Simulation summary

At the DFT-r2SCAN level, CaVIrGe2 [I-4m2] shows an average DOS within approximately ±0.2 eV of the Fermi level of 0.607 states/eV per atom, a degree of spin polarisation around EF of 40.67 % and a maximum spin magnetic moment on a single atom of 1.531 μ_B.
According to SevenNet-l3i5 (machine-learned potential), HfZr2Ni4As4 [Pm, no. 6] has an E_f of -0.78 eV atom⁻¹.
At the DFT-PBEsol level, Ca3MgC4N8 [R-3m] shows an effective mass of electrons of 0.60 m₀.
According to MACE-MPA-0 (machine-learned potential), Cu5Al4 [I4/mmm] (-3% uniaxial strain along [100], other dimensions held) has a strain-induced change in total energy of 7.535 meV atom⁻¹ and a uniaxial stress (+ tensile, − compressive) of -6.491 GPa.
According to MACE-MPA-0 (machine-learned potential), Ti4AuAsP2 [P-6m2] has a lowest ω_opt(Γ) (< 0 if imaginary) of 82.53 1/cm.
According to DFT-r2SCAN, L12 TiPd3 [Pm-3m] has a calculated VBM–CBM gap of 0.00 eV.
At the DFT-r2SCAN level, Au2CuZn [P4/mmm] shows a volume of 15.1 Å³/atom.
At the DFT-HSE06 level, SrPdBr6 [R-3, no. 148] (uniaxial strain ε = +1% along [1-100]) shows a volume of 31.3 Å³/atom.